Computed values

Formula	Symmetry	Method	Result
Pb3TiO5	P2_1	DFT-r2SCAN	density 7.66 g/cm³; energy above competing phases 32 meV/atom; cohesive energy 4.97 eV/atom
Y8V7SiO32	I-4	B3LYP	density 4.63 g/cm³; energy above competing phases 89 meV/atom
Hf2C	Fd-3m	DFT-r2SCAN	density 12.41 g/cm³; cohesive energy 7.55 eV/atom; states at Fermi level 0.309 per eV per atom
Ti2TaMo2	R-3m	DFT-r2SCAN	density 9.48 g/cm³; energy above competing phases -5 meV/atom; cohesive energy 5.85 eV/atom; states at Fermi level 1.10 per eV per atom
ThCoGa	P-62m	DFT-r2SCAN	density 10.77 g/cm³; energy above competing phases 25 meV/atom; cohesive energy 4.95 eV/atom; states at Fermi level 0.66 per eV per atom
K4OsO4	C2/m	DFT-r2SCAN	density 3.99 g/cm³; energy above competing phases 11 meV/atom; cohesive energy 4.01 eV/atom
CeCo2Si2	I4/mmm	DFT-r2SCAN	density 6.84 g/cm³; energy above competing phases -75 meV/atom; cohesive energy 5.25 eV/atom; states at Fermi level 0.87 per eV per atom
Sr2TeF2	P-3m1	DFT-r2SCAN	density 4.63 g/cm³; energy above competing phases 111 meV/atom; cohesive energy 4.77 eV/atom